Calculated properties

## Ta5CrC6 [P-1], neutral C vacancy (next to 1 Cr and 5 Ta), 36-atom cell
DFT-r2SCAN results
average outward displacement of the defect's nearest neighbors: 0.093 Å
largest displacement of a host atom: 0.127 Å

## tetragonal TiWRu<sub>3</sub>Co<sub>3</sub> [No. 99]
DFT-r2SCAN results
cell length a: 3.699 Å
unit-cell parameter c: 7.413 Å

## orthorhombic Fr<sub>4</sub>AuCl<sub>3</sub> [No. 65], V<sub>Cl</sub> (q = 0) (site 2 of 2), 32-atom cell
r²SCAN+rVV10 results
net spin magnetization integrated over the cell: 1 Bohr magnetons
maximum site-projected spin moment: 0.020 Bohr magnetons

## orthorhombic La<sub>2</sub>Co<sub>5</sub>B<sub>4</sub> [No. 69]
DFT-PBEsol results
N(E) within ~0.4 eV of E<sub>F</sub>: 0.475 states/eV per atom

## monoclinic ZrSSe [No. 10], V<sub>Zr</sub> (q = 0) (next to 2 S and 4 Se), 24-atom cell, from the pure elements
DFT-PBEsol results
remark: doubtful: it includes the strain energy of another functional's geometry
formation energy E<sub>f</sub>: 6.7 eV

## trigonal MgPb<sub>2</sub>S<sub>2</sub>Se [No. 164]
DFT-r2SCAN results
atomic volume: 24 Å³ per atom

## orthorhombic CdZn<sub>3</sub>SeS<sub>2</sub>Te [No. 44]
DFT-PBEsol results
CBM effective mass: 0.11 m0

## orthorhombic Pd<sub>5</sub>Te [No. 65], O<sub>i</sub> (q = 0), 36-atom cell
DFT-HSE06 results
N(E) within ~0.4 eV of E<sub>F</sub>: 0.455 states/eV per atom

## CoNi7Ge4 [Pm], Cu substituting for Ni (site 2 of 7), 1 in 14
AM05 results
remark: doubtful: it includes the strain energy of another functional's geometry
substitutional energy: 0.7 eV

## MnSbTe [P21/c], (001) surface, 5.9 Å film
PBEsol+SOC results
vacuum work function: 4.4 eV

## orthorhombic Ba<sub>3</sub>Pd<sub>2</sub>Cd<sub>2</sub> [No. 71]
DFT-r2SCAN results
atomic volume: 33 Å³ per atom

## hexagonal LaCoNi [No. 187]
PBEsol+DMFT results
largest persistent d-electron local moment in the paramagnet: 0.448 Bohr magnetons
largest equal-time local magnetic moment of any d shell: 1.500 Bohr magnetons

## monoclinic Rb<sub>2</sub>PbSnGeSe<sub>4</sub> [No. 8]
DFT-HSE06 results
volumetric mass density: 5.142 g/cm^3
⟨d<sub>NN</sub>⟩: 2.831 Å
cell length a: 17.71 Å
unit-cell parameter b: 4.132 Å
unit-cell parameter c: 8.822 Å
lattice parameter β (conventional cell): 117.7 deg

## WMoSe2Te2 [Cm], sheet, 3 layers
rVV10 results
hole effective mass (harmonic mean over directions): 2.060 m0

## orthorhombic PtNiCu<sub>3</sub> [No. 44]
DFT-HSE06 results
remark: doubtful: it includes the strain energy of another functional's geometry
ΔH<sub>f</sub>: 0.0 eV atom⁻¹

## tetragonal LaCu<sub>2</sub>GeSi [No. 107], Cu<sub>La</sub> (q = 0), 25-atom cell
r²SCAN+SOC results
N(E) within ~0.4 eV of E<sub>F</sub>: 0.318 states/eV per atom

## trigonal Ru<sub>5</sub>Rh<sub>3</sub>Pt<sub>2</sub> [No. 156], Cu<sub>Rh</sub> (site 3 of 3), 16.7% Cu
HISS results
N(E) within ~0.4 eV of E<sub>F</sub>: 0.764 states/eV per atom

## monoclinic Na<sub>2</sub>ScSbSe<sub>4</sub> [No. 10], Sn<sub>Sb</sub>, 1 in 4
DFT-r2SCAN results
cell length a: 7.037 Å
unit-cell parameter b: 4.010 Å
unit-cell parameter c: 7.281 Å
mean distance between the dopant and its 6 nearest neighbours: 2.842 Å
relative variation of the volume per atom: -0.349 %

## Ga3Al3AsSb5 [Pm], Zn substituting for Ga (site 1 of 3), 1 in 6
SOGGA results
substitutional energy: 0.5 eV

## trigonal Nb<sub>6</sub>CN<sub>2</sub> (10-10) surface [No. 162], 13.8 Å film
vdW-DF3-opt2 results
vacuum work function: 3.9 eV

## monoclinic SrIr<sub>4</sub>Zn<sub>8</sub> [No. 12], N<sub>i</sub> (q = 0), 26-atom cell
DFT-PBEsol results
N(E) within ~0.4 eV of E<sub>F</sub>: 0.422 states/eV per atom

## rhombohedral SrSc<sub>2</sub>FeO<sub>6</sub> [No. 148], Ru<sub>Fe</sub>, 1 in 4
HSE12s results
N(E) within ~0.4 eV of E<sub>F</sub>: 0.103 states/eV per atom
near-E<sub>F</sub> spin polarization: 100 %
net spin magnetization integrated over the cell: 16 Bohr magnetons
maximum site-projected spin moment: 4.020 Bohr magnetons

## hexagonal Pt (10-10) surface [No. 194], 9.5 Å film
MEAM (force field) results
E<sub>surf</sub>: 1.6 J m-2
measured: Pt (Fm-3m): mean surface energy 2.28 J/m² (at the melting point)

## monoclinic TiHfZrTaSe<sub>8</sub> [No. 10]
r²SCAN+D3(BJ) results
ΔH<sub>f</sub>: -1.3 eV atom⁻¹

## tetragonal Ti<sub>6</sub>In<sub>2</sub>N [No. 123]
DFT-PBEsol results
N(E) within ~0.4 eV of E<sub>F</sub>: 1.147 states/eV per atom
Hill-averaged shear modulus G<sub>H</sub>: 58.02 GPa
isotropic Young's modulus in the Voigt–Reuss–Hill (VRH) scheme: 152.7 GPa
elastic tensor component C<sub>11</sub>: 205.2 GPa
elastic tensor component C<sub>12</sub>: 121.6 GPa
elastic tensor component C<sub>13</sub>: 109.7 GPa

## orthorhombic Mg<sub>2</sub>ScPd [No. 63], Ta<sub>Sc</sub>, 1 in 6
DFT-PBEsol results
N(E) within ~0.4 eV of E<sub>F</sub>: 0.674 states/eV per atom

## tetragonal LaIr<sub>4</sub>B<sub>4</sub> [No. 86], Al<sub>B</sub>, 1 in 16
SG4 results
remark: doubtful: it includes the strain energy of another functional's geometry
substitutional energy: 0.8 eV

## Ta2Mo [I4/mmm], (110) surface, 9.1 Å film
DFT-PBEsol results
computed electronic band gap: 0.0 eV

## trigonal NiAuSnSb [No. 156]
optB86b-vdW results
N(E) within ~0.2 eV of E<sub>F</sub>: 0.438 states/eV per atom
mean Fermi speed: 7.227 10⁵ m/s

## tetragonal Ti<sub>2</sub>WCu [No. 123], V<sub>W</sub> (q = 0), 32-atom cell
DFT-PBEsol results
N(E) within ~0.4 eV of E<sub>F</sub>: 1.036 states/eV per atom

## monoclinic CaCoTeO<sub>5</sub> [No. 15]
DFT-PBEsol results
net spin moment: 0.4 μB/atom

## Sr<sub>3</sub>Ca<sub>4</sub>, (101) film, about 9 Å thick ({710} on the underlying cubic axes)
rev-vdW-DF2 results
vacuum work function: 2.6 eV